Relaxed structures from a DFT study of randomly placed Al vacancies in Ni3Al (Pm-3m); 5.8 per 100 lattice sites, or 23% of the Al sites, begun with parallel moments

They can include metastable forms, forms that only their symmetry keeps from distorting, and reference structures, such as a clean host or a free molecule. Many lattices were held, and may come from another functional. Learned potentials proposed many of the starting structures, and made any amorphous part.

A periodic cell (40 Al and 156 Ni atoms, net moment 53.6 μB), relaxed in PBEsol with the lattice free:
196
Lattice="0.0022 -10.4447 -6.9491 -0.0024 -6.9636 10.4241 -13.9403 0.0005 0.0036" pbc="T T T"
Ni -12.193 -10.449 -5.216
Ni -8.696 -10.43 -5.229
Ni -5.183 -10.426 -5.202
Ni -1.796 -10.446 -5.195
Ni -10.435 -8.695 -5.225
Ni -3.501 -8.673 -5.245
Ni -0.016 -8.705 -5.22
Ni -6.951 -8.636 -5.209
Ni -12.178 -12.208 -3.468
Ni -8.707 -12.188 -3.474
Ni -1.775 -12.175 -3.478
Ni -5.204 -12.15 -3.488
Al -0.004 -10.461 -3.488
Al -10.428 -10.413 -3.457
Al -6.966 -10.441 -3.488
Ni -12.192 -8.691 -3.473
Ni -8.658 -8.657 -3.483
Ni -5.218 -8.703 -3.496
Ni -1.805 -8.728 -3.492
Al -10.432 -6.96 -3.491
Al -0.027 -6.968 -3.473
Al -3.509 -6.927 -3.514
Ni -8.635 -5.261 -3.479
Ni -12.202 -5.233 -3.472
Ni -3.504 -12.163 -1.754
Ni -1.796 -10.45 -1.767
Ni -5.208 -10.441 -1.763
Ni -6.947 -8.667 -1.775
Ni -3.507 -8.735 -1.779
Ni -8.676 -6.965 -1.761
Ni -5.253 -6.967 -1.796
Ni -6.961 -5.258 -1.807
Ni -3.502 -5.215 -1.752
Ni -8.659 -3.504 -1.801
Ni -5.279 -3.501 -1.784
Ni -8.658 -13.933 -1.698
Ni -5.269 -13.905 -1.718
Ni -1.753 -13.92 -1.721
Ni -10.431 -12.2 -1.722
Ni -6.96 -12.185 -1.717
Ni -0.004 -12.179 -1.725
Ni -12.181 -10.438 -1.73
Ni -8.686 -10.424 -1.723
Ni -0.021 -8.716 -1.742
Ni -10.435 -8.644 -1.701
Ni -12.185 -6.963 -1.704
Ni -1.772 -6.967 -1.743
Ni -10.444 -5.274 -1.709
Ni -0.012 -5.198 -1.709
Ni -12.24 -3.475 -1.715
Ni -1.714 -3.481 -1.728
Al -10.429 -3.464 -0.055
Al -10.434 -13.925 0.021
Al -3.499 -13.892 0.022
Al -0.016 -13.921 0.028
Ni -12.187 -12.175 0.021
Ni -8.649 -12.208 0.011
Ni -5.27 -12.215 0.028
Ni -1.771 -12.168 0.035
Al -3.523 -10.478 0.042
Al -10.42 -10.441 0.007
Al -6.943 -10.408 0.033
Al -0.015 -10.432 0.017
Ni -12.167 -8.681 0.005
Ni -5.221 -8.708 0.024
Ni -1.786 -8.732 0.013
Ni -8.713 -8.642 0.006
Al -6.948 -6.963 -0.003
Al -3.508 -6.98 0.004
Al -0.018 -6.976 -0.007
Ni -8.728 -5.284 -0.017
Ni -12.193 -5.218 -0.013
Ni -5.24 -5.241 -0.006
Ni -1.738 -5.198 -0.008
Al -6.989 -3.535 -0.009
Al -3.507 -3.478 -0.01
Ni -12.231 -1.755 -0.025
Ni -1.718 -1.768 -0.018
Ni -8.697 -1.738 -0.031
Ni -5.24 -1.747 -0.015
Ni -10.435 -15.721 1.673
Ni -0.019 -15.713 1.694
Ni -6.95 -15.573 1.749
Ni -12.187 -13.932 1.735
Ni -8.644 -13.926 1.732
Ni -0.001 -8.705 1.746
Ni -10.43 -8.647 1.723
Ni -12.173 -6.956 1.702
Ni -8.705 -6.962 1.749
Ni -1.751 -6.964 1.738
Ni -10.447 -5.271 1.689
Ni -13.936 -5.187 1.692
Ni -3.493 -5.225 1.743
Ni -12.201 -3.49 1.694
Ni -8.713 -3.505 1.728
Ni -5.244 -3.488 1.736
Ni -1.73 -3.48 1.713
Ni -10.446 -1.751 1.726
Ni -0.001 -1.773 1.707
Ni -6.97 -1.733 1.721
Ni -3.492 -1.727 1.744
Ni -3.51 -15.621 1.761
Ni -5.263 -13.918 1.777
Ni -1.781 -13.923 1.778
Ni -6.968 -12.258 1.751
Ni -10.416 -12.176 1.757
Ni 0 -12.166 1.762
Ni -5.206 -10.471 1.841
Ni -12.16 -10.422 1.762
Ni -8.682 -10.427 1.754
Ni -1.804 -10.446 1.813
Ni -6.964 -8.66 1.794
Ni -3.507 -8.736 1.816
Ni -5.249 -6.966 1.792
Ni -6.976 -5.271 1.769
Ni -3.52 -12.211 1.872
Al -10.426 -13.948 3.45
Al -6.944 -17.366 3.464
Al -0.031 -17.403 3.472
Ni -12.196 -15.689 3.453
Ni -1.786 -15.656 3.459
Ni -8.665 -15.628 3.46
Ni -5.22 -15.564 3.479
Al 0 -13.94 3.452
Ni -5.286 -12.3 3.495
Ni -12.166 -12.171 3.482
Ni -8.644 -12.237 3.489
Ni -1.781 -12.194 3.48
Al -6.984 -10.476 3.488
Al -13.931 -10.422 3.501
Al -10.373 -10.39 3.526
Ni -12.171 -8.672 3.503
Ni -5.264 -8.699 3.498
Ni -1.756 -8.696 3.494
Ni -8.655 -8.632 3.515
Al -10.454 -6.954 3.511
Al -13.928 -6.949 3.471
Al -3.485 -6.95 3.504
Ni -8.667 -5.287 3.499
Ni -12.193 -5.236 3.492
Ni -5.272 -5.239 3.485
Ni -1.734 -5.219 3.484
Al -10.427 -3.549 3.495
Al -6.97 -3.466 3.466
Al -3.506 -3.491 3.475
Al 0 -3.488 3.491
Ni -3.522 -12.193 5.09
Ni -12.193 -13.929 5.198
Ni -8.629 -13.935 5.206
Ni -5.289 -13.926 5.203
Ni -1.795 -13.924 5.157
Ni -10.419 -12.192 5.215
Ni -0.003 -12.19 5.192
Ni -5.246 -10.479 5.174
Ni -12.174 -10.429 5.232
Ni -1.792 -10.448 5.159
Ni -6.966 -8.713 5.228
Ni -3.518 -8.749 5.165
Ni -5.297 -6.959 5.177
Ni -6.963 -5.211 5.219
Ni -3.513 -5.207 5.226
Ni -12.191 -3.502 5.247
Ni -6.971 -12.243 5.253
Ni -8.633 -10.453 5.298
Ni -0.005 -8.658 5.251
Ni -10.428 -8.635 5.32
Ni -12.202 -6.961 5.302
Ni -8.673 -6.957 5.266
Ni -1.74 -6.96 5.255
Ni -10.432 -5.294 5.312
Ni -0.009 -5.264 5.275
Ni -5.301 -12.182 6.921
Ni -1.762 -12.184 6.921
Al -3.495 -10.473 6.924
Al -0.017 -10.447 6.92
Ni -5.279 -8.763 6.929
Ni -1.751 -8.697 6.929
Al -3.559 -6.966 6.921
Al -10.458 -10.474 6.982
Ni -12.222 -8.664 6.958
Ni -8.665 -8.707 6.964
Al -6.941 -6.944 6.974
Ni -12.206 -5.271 6.969
Ni -8.64 -5.184 6.969
Ni -1.763 -5.233 6.961
Ni -5.287 -5.147 6.955
Ni -10.447 -8.652 8.609
Ni -0.018 -8.679 8.647
Ni -12.222 -6.97 8.619
Ni -1.748 -6.969 8.635
Ni -8.703 -6.946 8.643
Ni -6.96 -8.726 8.66
Ni -3.506 -8.723 8.659
Ni -5.235 -6.943 8.686
Al -10.457 -6.969 10.399
Al -3.486 -6.975 10.395

A periodic cell (40 Al and 156 Ni atoms, net moment 51.6 μB), relaxed in PBEsol with the lattice free:
196
Lattice="-10.4366 -6.915 -3.4992 -6.9608 3.4659 10.4893 -3.4857 10.3784 -6.99" pbc="T T T"
Ni -12.177 3.464 -8.778
Ni -10.465 5.159 -8.774
Ni -8.705 6.889 -8.721
Ni -12.198 1.715 -6.999
Al -13.913 3.463 -7.017
Al -10.488 3.493 -6.977
Ni -8.683 5.118 -6.983
Ni -12.246 5.257 -7.004
Al -6.946 6.847 -6.966
Al -10.468 6.904 -7.013
Ni -5.225 8.624 -6.986
Ni -8.671 0.036 -5.255
Ni -10.457 1.728 -5.253
Ni -15.644 3.462 -5.262
Ni -13.923 5.232 -5.265
Ni -3.491 8.622 -5.251
Ni -10.428 -1.751 -5.214
Ni -12.225 -0.031 -5.225
Ni -13.925 1.686 -5.24
Ni -6.963 1.87 -5.241
Ni -12.205 3.466 -5.246
Ni -8.714 3.463 -5.228
Ni -6.962 5.039 -5.23
Ni -10.466 5.239 -5.206
Ni -5.222 6.837 -5.243
Ni -12.222 6.94 -5.244
Ni -8.711 6.884 -5.222
Ni -6.956 8.625 -5.243
Ni -5.216 10.387 -5.245
Ni -12.167 -1.717 -3.5
Ni -8.719 -1.741 -3.508
Al -10.415 0.018 -3.52
Al -6.966 0.036 -3.491
Ni -15.626 1.689 -3.512
Ni -12.224 1.669 -3.509
Ni -8.668 1.777 -3.495
Ni -5.239 1.853 -3.475
Al -10.48 3.432 -3.501
Al -13.915 3.472 -3.506
Ni -5.211 5.044 -3.484
Ni -8.696 5.149 -3.508
Ni -1.79 5.111 -3.485
Ni -15.656 5.207 -3.504
Ni -12.172 5.234 -3.505
Al -13.934 6.939 -3.48
Al -6.936 6.864 -3.51
Al -3.501 6.85 -3.512
Ni -8.736 8.618 -3.518
Ni -5.216 8.62 -3.506
Al -6.967 10.383 -3.493
Ni -10.433 -5.132 -1.783
Ni -8.771 -3.453 -1.778
Ni -12.086 -3.428 -1.77
Ni -10.426 -1.758 -1.786
Ni -13.885 -1.666 -1.794
Ni -15.639 0.002 -1.775
Ni -13.901 1.677 -1.77
Ni -3.487 1.806 -1.774
Ni -12.187 3.453 -1.759
Ni -8.7 3.458 -1.774
Ni -6.97 5.145 -1.788
Ni -10.449 5.214 -1.81
Ni -8.749 6.915 -1.817
Ni -12.129 6.954 -1.808
Ni -6.971 8.635 -1.762
Ni -13.909 8.705 -1.776
Ni -10.443 8.672 -1.792
Ni -6.984 -1.735 -1.738
Ni -12.123 -0.007 -1.745
Ni -8.748 -0.003 -1.718
Ni -5.23 0.019 -1.746
Ni -10.44 1.709 -1.742
Ni -6.981 1.758 -1.748
Ni -15.646 3.459 -1.75
Ni -5.236 3.461 -1.742
Ni -1.721 3.473 -1.708
Ni -3.491 5.14 -1.741
Ni -17.401 5.214 -1.726
Ni -13.912 5.216 -1.748
Ni -15.675 6.936 -1.73
Ni -5.2 6.883 -1.744
Ni -8.735 10.394 -1.744
Ni -12.113 -5.128 -0.019
Al -13.862 -3.394 -0.04
Ni -8.843 -1.759 -0.008
Ni -12.013 -1.697 -0.012
Ni -5.222 -1.749 0.005
Al -13.864 -0.013 0.011
Al -7.01 -0.035 0.025
Al -3.466 0.034 -0.011
Ni -15.636 1.727 0.001
Ni -12.12 1.692 0.004
Ni -8.76 1.704 0.002
Ni -5.238 1.737 0.013
Ni -1.704 1.783 0.003
Al -17.415 3.446 -0.009
Al -13.903 3.472 0.011
Al -10.445 3.483 -0.012
Al -6.984 3.471 0.012
Al -3.482 3.465 0.03
Ni -19.127 5.202 0.002
Ni -15.681 5.242 -0.002
Ni -12.165 5.217 -0.019
Ni -8.726 5.2 -0.017
Ni -5.202 5.223 0.003
Al -10.439 6.932 -0.031
Al -7.01 6.924 -0.033
Al -13.869 6.973 -0.039
Ni -15.689 8.612 0.007
Ni -12.101 8.716 -0.009
Ni -8.772 8.694 -0.02
Al -6.952 10.379 -0.006
Ni -8.727 12.092 0
Ni -13.898 -5.16 1.722
Ni -12.113 -3.429 1.709
Ni -13.873 -1.712 1.741
Ni -8.795 -0.004 1.745
Ni -5.229 -0.003 1.746
Ni -6.997 1.73 1.748
Ni -19.158 3.429 1.749
Ni -17.414 5.225 1.728
Ni -15.694 6.93 1.725
Ni -12.144 6.942 1.745
Ni -6.971 8.642 1.731
Ni -8.738 10.374 1.732
Ni -10.45 12.077 1.737
Ni -6.987 -1.784 1.774
Ni -10.436 -1.69 1.759
Ni -15.634 0.006 1.753
Ni -12.082 0.008 1.759
Ni -17.392 1.731 1.751
Ni -13.881 1.731 1.763
Ni -10.445 1.708 1.758
Ni -3.467 1.755 1.757
Ni -15.642 3.493 1.758
Ni -12.162 3.496 1.766
Ni -8.742 3.474 1.765
Ni -5.228 3.482 1.752
Ni -10.448 5.248 1.776
Ni -6.986 5.208 1.751
Ni -13.905 5.29 1.773
Ni -8.742 6.931 1.752
Ni -13.911 8.572 1.794
Ni -10.444 8.634 1.762
Ni -12.163 10.343 1.767
Al -13.896 -3.445 3.482
Ni -15.644 -1.72 3.505
Ni -12.13 -1.68 3.506
Ni -8.724 -1.689 3.482
Al -17.38 0.017 3.5
Al -13.901 -0.002 3.521
Al -6.975 0.019 3.467
Ni -15.635 1.749 3.503
Ni -12.124 1.711 3.516
Ni -8.777 1.69 3.506
Ni -5.229 1.752 3.491
Al -17.412 3.457 3.506
Al -13.873 3.525 3.507
Al -10.466 3.514 3.532
Al -7.015 3.461 3.515
Ni -5.211 5.203 3.494
Ni -15.631 5.279 3.495
Ni -8.76 5.258 3.512
Ni -12.168 5.353 3.502
Al -6.954 6.926 3.49
Ni -12.165 8.499 3.509
Ni -8.75 8.593 3.498
Al -10.451 10.336 3.519
Ni -8.698 0.011 5.24
Ni -13.898 1.753 5.25
Ni -5.218 3.473 5.243
Ni -15.638 -3.458 5.276
Ni -13.914 -1.753 5.286
Ni -17.392 -1.674 5.282
Ni -15.665 0.016 5.28
Ni -12.159 -0.002 5.253
Ni -10.448 1.705 5.257
Ni -6.977 1.711 5.273
Ni -12.177 3.532 5.263
Ni -8.734 3.481 5.27
Ni -6.966 5.206 5.252
Ni -10.447 5.325 5.274
Ni -12.18 6.918 5.272
Ni -8.712 6.928 5.25
Ni -10.444 8.514 5.251
Ni -15.665 -1.716 6.989
Al -13.914 0.008 6.999
Al -10.447 -0.039 7.032
Ni -12.179 1.74 7.009
Ni -8.677 1.681 7.011
Al -10.45 3.492 6.997
Al -6.969 3.49 7.019
Ni -8.738 5.272 7.009
Ni -8.704 3.48 8.737
Ni -10.438 1.718 8.752
Al -6.971 3.456 10.478

A periodic cell (40 Al and 156 Ni atoms, net moment 51.9 μB), relaxed in PBEsol with the lattice free:
196
Lattice="-3.4404 10.5226 -0.0003 0.0005 0.0007 -13.9751 -13.7666 -3.5093 0.0007" pbc="T T T"
Ni -11.841 -1.73 -13.969
Ni -8.803 -1.733 -13.953
Al -3.446 0.009 -13.972
Ni -15.393 1.74 -13.973
Ni -12.019 1.725 -13.968
Ni -8.66 1.762 -13.965
Al -10.361 3.546 -13.96
Ni -15.341 5.231 -13.963
Ni -12.188 5.254 -13.958
Ni -6.943 -1.756 -12.258
Ni -6.922 1.78 -12.269
Ni -15.398 3.452 -12.276
Ni -12.12 3.484 -12.289
Ni -8.513 3.53 -12.258
Ni -5.289 3.51 -12.255
Ni -10.348 5.279 -12.258
Ni -6.896 5.269 -12.252
Ni -15.375 7.021 -12.287
Ni -12.167 7.021 -12.284
Ni -3.391 8.754 -12.261
Ni -13.687 -1.717 -12.234
Ni -10.335 -1.689 -12.158
Ni -11.936 0.011 -12.215
Ni -8.719 0.02 -12.223
Ni -5.191 0.007 -12.249
Ni -1.679 0.017 -12.242
Ni -13.724 1.662 -12.207
Ni -10.322 1.743 -12.236
Ni -3.452 1.775 -12.242
Ni -1.667 3.486 -12.23
Ni -13.772 5.23 -12.224
Ni -3.449 5.233 -12.249
Ni -8.575 7.031 -12.223
Ni -5.204 7.014 -12.214
Ni -6.876 8.775 -12.23
Al -10.323 3.52 -10.552
Ni -12.043 -1.662 -10.483
Ni -8.647 -1.722 -10.491
Al -6.897 -0.008 -10.524
Al -3.437 0.043 -10.505
Ni -15.444 1.681 -10.504
Ni -12.026 1.666 -10.504
Ni -8.587 1.779 -10.522
Ni -5.237 1.802 -10.512
Ni -1.663 1.804 -10.511
Al -13.75 3.46 -10.481
Al -3.485 3.516 -10.516
Ni -15.474 5.233 -10.496
Ni -12.061 5.255 -10.509
Ni -8.514 5.273 -10.519
Ni -5.281 5.251 -10.508
Al -17.163 7.016 -10.523
Al -13.79 7.022 -10.465
Al -10.348 7.021 -10.528
Al -3.427 6.968 -10.522
Ni -8.581 8.754 -10.514
Ni -5.171 8.75 -10.511
Ni -6.884 -1.751 -8.762
Ni -13.752 -1.715 -8.765
Ni -10.333 -1.716 -8.773
Ni -12.027 0.005 -8.801
Ni -8.64 0.009 -8.802
Ni -5.171 0.009 -8.758
Ni -1.698 0.013 -8.757
Ni -13.745 1.693 -8.774
Ni -10.31 1.735 -8.808
Ni -6.906 1.765 -8.768
Ni -3.446 1.774 -8.762
Ni -15.485 3.468 -8.754
Ni -12.025 3.49 -8.772
Ni -8.56 3.519 -8.809
Ni -5.236 3.51 -8.78
Ni -1.695 3.501 -8.764
Ni -3.463 5.237 -8.764
Ni -10.305 5.268 -8.78
Ni -6.901 5.274 -8.764
Ni -12.045 7.016 -8.757
Ni -8.566 7.027 -8.788
Ni -5.208 7.009 -8.789
Ni -3.445 8.747 -8.756
Ni -6.877 8.769 -8.77
Ni -13.765 5.241 -8.749
Ni -15.501 7.017 -8.748
Ni -12.032 -1.747 -6.988
Ni -8.622 -1.74 -7.004
Al -13.729 -0.009 -6.958
Al -10.33 0.017 -7.012
Al -6.915 0.006 -6.981
Al -3.438 0.002 -6.987
Ni -15.471 1.724 -6.985
Ni -12.027 1.745 -6.997
Ni -5.176 1.748 -6.983
Ni -8.626 1.761 -6.994
Ni -1.703 1.751 -6.974
Al -13.754 3.469 -7.017
Al -10.322 3.51 -7.003
Al -6.902 3.511 -6.973
Al -3.449 3.493 -6.986
Ni -15.476 5.243 -6.997
Ni -12.04 5.252 -7.005
Ni -8.615 5.278 -6.98
Ni -5.177 5.265 -6.979
Al -17.186 7.012 -6.959
Al -13.763 7.015 -7.024
Al -10.338 7.027 -6.981
Al -6.89 7.038 -6.962
Al -3.437 7.002 -6.982
Ni -8.611 8.782 -6.976
Ni -5.158 8.771 -6.976
Ni -10.322 -1.743 -5.256
Ni -13.753 5.232 -5.261
Ni -13.714 -1.78 -5.192
Ni -6.942 -1.738 -5.2
Ni -11.966 0.002 -5.175
Ni -8.692 0.021 -5.189
Ni -5.166 0.001 -5.185
Ni -1.714 -0.007 -5.182
Ni -13.736 1.74 -5.202
Ni -6.917 1.744 -5.209
Ni -3.437 1.709 -5.184
Ni -10.343 1.771 -5.206
Ni -15.414 3.485 -5.201
Ni -12.094 3.502 -5.194
Ni -8.636 3.523 -5.212
Ni -5.162 3.499 -5.214
Ni -1.7 3.483 -5.202
Ni -10.372 5.276 -5.202
Ni -6.896 5.272 -5.21
Ni -3.417 5.259 -5.211
Ni -15.379 7.001 -5.189
Ni -12.136 7.016 -5.192
Ni -8.635 7.035 -5.198
Ni -5.149 7.027 -5.203
Ni -6.888 8.813 -5.172
Ni -3.386 8.77 -5.199
Ni -11.878 -1.767 -3.493
Ni -8.764 -1.737 -3.49
Al -13.705 -0.049 -3.462
Ni -8.688 1.75 -3.46
Ni -5.163 1.717 -3.463
Ni -1.705 1.698 -3.461
Ni -15.407 1.762 -3.466
Ni -12.041 1.764 -3.469
Al -6.904 3.492 -3.475
Al -3.431 3.5 -3.459
Ni -15.302 5.235 -3.484
Ni -12.213 5.252 -3.475
Ni -8.64 5.275 -3.456
Ni -5.152 5.261 -3.467
Al -17.083 6.994 -3.452
Al -6.889 7.028 -3.462
Al -3.374 7.03 -3.458
Ni -8.641 8.804 -3.459
Ni -5.139 8.805 -3.463
Al -6.969 0.005 -3.446
Al -10.376 3.553 -3.439
Al -10.433 7.028 -3.449
Ni -10.318 -1.708 -1.76
Ni -11.886 0.015 -1.761
Ni -1.684 -0.004 -1.759
Ni -3.441 1.707 -1.759
Ni -6.887 8.828 -1.78
Ni -13.639 -1.786 -1.743
Ni -7.014 -1.749 -1.727
Ni -8.774 0.042 -1.725
Ni -5.196 -0.001 -1.747
Ni -13.718 1.722 -1.733
Ni -10.354 1.794 -1.716
Ni -6.937 1.771 -1.703
Ni -15.344 3.459 -1.722
Ni -12.166 3.486 -1.708
Ni -8.601 3.536 -1.684
Ni -5.201 3.499 -1.709
Ni -1.676 3.469 -1.742
Ni -13.761 5.181 -1.716
Ni -10.418 5.282 -1.718
Ni -6.891 5.258 -1.725
Ni -3.405 5.254 -1.724
Ni -15.246 6.999 -1.73
Ni -12.272 7.01 -1.727
Ni -8.65 7.037 -1.742
Ni -5.135 7.033 -1.742
Ni -3.326 8.771 -1.733
Al -13.67 -0.052 -0.025
Al -6.973 -0.016 -0.006
Ni -1.672 1.739 -0.011
Ni -5.217 1.774 -0.004
Al -3.427 3.494 -0.002
Ni -5.203 5.238 -0.009
Ni -8.593 5.269 -0.009
Al -17.094 7.024 -0.019
Al -10.413 7.024 -0.01
Al -3.405 7 0
Al -6.884 7.057 -0.035
Ni -8.639 8.777 -0.012
Ni -5.129 8.786 -0.012
